Computed values

When the conversion of HfF2* and H* to HfF* and HF* on the Si-terminated (210) facet of HfSi (unit cell with b < c < a) is calculated with r²SCAN+rVV10//rev-vdW-DF2 (remark: the same calculation in rev-vdW-DF2 missed its lab check), the activation barrier from the separately adsorbed reactants is 2.82 eV.